DFT results

Crystal	Space group	Method	Lowest Γ-point phonon frequency excluding acoustic modes (imaginary reported as negative) [cm-1]
Pb2SnSTe2	P3m1, no. 156	PET-OMat-S (machine-learned potential)	19.17
NbFeNi2	I4/mmm, no. 139	PET-OMat-S (machine-learned potential)	183.8